Task: estimate the PBEsol (partly with r²SCAN force constants) + T-matrix and Boltzmann transport result for Si on N's site in BN (F-43m) (charge +2, 3 unpaired electrons, no free-carrier scattering, 1e20 defects/cm³) (remark: the same calculation in r2SCAN missed its lab check on dopants that give free carriers; the defect's scattering is probably a little low; leaves out scattering by the defect's spin or reorientation; from a small supercell, whose images affect the defect strongly).
Answer: mean phonon-defect scattering rate at 3 THz (force-constant perturbation only) 0.12 ns⁻¹, mean phonon-defect scattering rate at 4 THz (force-constant perturbation only) 0.39 ns⁻¹, mean phonon-defect scattering rate at 6 THz (force-constant perturbation only) 2.1 ns⁻¹, mean phonon-defect scattering rate at 8 THz (force-constant perturbation only) 7.5 ns⁻¹, mean phonon-defect scattering rate at 12 THz (force-constant perturbation only) 170 ns⁻¹ and mean phonon-defect scattering rate at 16 THz (force-constant perturbation only) 150 ns⁻¹

Q: What does PBEsol (partly with r²SCAN force constants) + T-matrix and Boltzmann transport give for Mg substituting for Ga in monoclinic Ga₂O₃ (1×10²⁰ defects per cm³ on octahedral gallium sites, each of charge -1, ignoring scattering by free electrons and holes) (remark: the same calculation in r2SCAN missed its lab check on dopants that give free carriers; the defect's scattering is probably a little low; the longest shear waves are probably too slow)?
A: The mean phonon-defect scattering rate at 1 THz (force-constant perturbation only) is 0.034 ns⁻¹.

Q: What does HSE06 (partly with r²SCAN force constants) + T-matrix and Boltzmann transport give for Nb substituting for Si in 3C-SiC (F4̄3m, cubic) (1×10²⁰ cm⁻³ of defects in the +1 charge state, neglecting phonon-carrier scattering) (remark: the same calculation in r2SCAN missed its lab check on dopants that give free carriers; the defect's scattering is probably a little low; from a small supercell, whose images affect the defect strongly)?
A: The mean phonon-defect scattering rate at 2 THz (force-constant perturbation only) is 0.20 ns⁻¹, the mean phonon-defect scattering rate at 3 THz (force-constant perturbation only) is 1.0 ns⁻¹, the mean phonon-defect scattering rate at 4 THz (force-constant perturbation only) is 3.5 ns⁻¹, the mean phonon-defect scattering rate at 6 THz (force-constant perturbation only) is 24 ns⁻¹, the mean phonon-defect scattering rate at 8 THz (force-constant perturbation only) is 97 ns⁻¹ and the mean phonon-defect scattering rate at 12 THz (force-constant perturbation only) is 32 ns⁻¹.

Q: What does PBEsol (partly with r²SCAN force constants) + T-matrix and Boltzmann transport give for Au substituting for In in c-In₂O₃ (In position of site symmetry S₆, defect charge +2, defect density 1E20/cm³, electron-phonon scattering not included) (remark: the same calculation in r2SCAN missed its lab check on dopants that give free carriers; the defect's scattering is probably a little low)?
A: The mean phonon-defect scattering rate at 0.5 THz (force-constant perturbation only) is 0.043 ns⁻¹, the mean phonon-defect scattering rate at 1 THz (force-constant perturbation only) is 0.58 ns⁻¹, the mean phonon-defect scattering rate at 1.5 THz (force-constant perturbation only) is 2.4 ns⁻¹, the mean phonon-defect scattering rate at 2 THz (force-constant perturbation only) is 7.0 ns⁻¹, the mean phonon-defect scattering rate at 3 THz (force-constant perturbation only) is 35 ns⁻¹ and the mean phonon-defect scattering rate at 4 THz (force-constant perturbation only) is 54 ns⁻¹.

Task: estimate the r²SCAN + T-matrix and Boltzmann transport result for N at a substitutional site in Si (charge state 0, 1 unpaired spin, N displaced from the lattice site, defect density 1e20 cm⁻³) (remark: this method missed its lab check; leaves out scattering by the defect's spin or reorientation).
Answer: mean phonon-defect scattering rate at 1 THz (force-constant perturbation only) 0.12 ns⁻¹, mean phonon-defect scattering rate at 1.5 THz (force-constant perturbation only) 0.70 ns⁻¹, mean phonon-defect scattering rate at 2 THz (force-constant perturbation only) 2.7 ns⁻¹, mean phonon-defect scattering rate at 3 THz (force-constant perturbation only) 34 ns⁻¹, mean phonon-defect scattering rate at 4 THz (force-constant perturbation only) 91 ns⁻¹ and mean phonon-defect scattering rate at 6 THz (force-constant perturbation only) 120 ns⁻¹

Q: What does HSE06 (partly with r²SCAN force constants) + T-matrix and Boltzmann transport give for Li substituting for Ga in GaAs (1×10²⁰ cm⁻³ of defects in the -2 charge state, neglecting phonon-carrier scattering) (remark: the same calculation in r2SCAN missed its lab check on dopants that give free carriers; the defect's scattering is probably a little low; the change in the bonds probably reaches beyond the atoms calculated; from a small supercell, whose images affect the defect strongly)?
A: The mean phonon-defect scattering rate at 0.5 THz (force-constant perturbation only) is 0.047 ns⁻¹, the mean phonon-defect scattering rate at 1 THz (force-constant perturbation only) is 1.0 ns⁻¹, the mean phonon-defect scattering rate at 1.5 THz (force-constant perturbation only) is 14 ns⁻¹, the mean phonon-defect scattering rate at 2 THz (force-constant perturbation only) is 90 ns⁻¹, the mean phonon-defect scattering rate at 3 THz (force-constant perturbation only) is 49 ns⁻¹ and the mean phonon-defect scattering rate at 4 THz (force-constant perturbation only) is 52 ns⁻¹.

Q: What does PBEsol (partly with r²SCAN force constants) + T-matrix and Boltzmann transport give for Zr substituting for Zn in ZnO (1×10²⁰ cm⁻³ of defects in the +2 charge state, neglecting phonon-carrier scattering) (remark: the same calculation in r2SCAN missed its lab check on dopants that give free carriers; the defect's scattering is probably a little low; the change in the bonds probably reaches beyond the atoms calculated; the longest shear waves are probably too slow)?
A: The mean phonon-defect scattering rate at 0.5 THz (force-constant perturbation only) is 0.55 ns⁻¹ and the mean phonon-defect scattering rate at 1 THz (force-constant perturbation only) is 7.1 ns⁻¹.

Task: estimate the r²SCAN + T-matrix and Boltzmann transport result for Sb at a substitutional site in C (Fd3̄m, cubic) (charge 0, 1 unpaired e⁻, defect conc. 1E20/cm³) (remark: this method missed its lab check; leaves out scattering by the defect's spin or reorientation; rough, as its electronic state depends on the k-points; the force constants are rough; sensitive to a small gap between the defect's levels).
Answer: mean phonon-defect scattering rate at 4 THz (force-constant perturbation only) 0.73 ns⁻¹, mean phonon-defect scattering rate at 6 THz (force-constant perturbation only) 4.3 ns⁻¹, mean phonon-defect scattering rate at 8 THz (force-constant perturbation only) 18 ns⁻¹, mean phonon-defect scattering rate at 12 THz (force-constant perturbation only) 220 ns⁻¹, mean phonon-defect scattering rate at 16 THz (force-constant perturbation only) 200 ns⁻¹ and mean phonon-defect scattering rate at 24 THz (force-constant perturbation only) 120 ns⁻¹